PBEsol ΔSCF on r2SCAN+rVV10 geometries run on hydroxylated m-ZrO2(-111) at a bridging OH coverage of 4.5 nm⁻², surface Zr atom (bonded to 6 O, and to N of the adsorbate; 1.1 Å below the adsorbate-free surface's top heavy atom) beside the adsorbed product of the step O-H* + Ta(NtBu)(NEt2)3 → O-Ta(NtBu)(NEt2)2* + HNEt2, at a coverage of 0.75/nm² (remark: its lab check passed, but had no case like this; the product may have lower forms; less sure for a transition metal in a compound) finished: ΔE_B(Zr 3d5/2) relative to the substrate line = -0.01 eV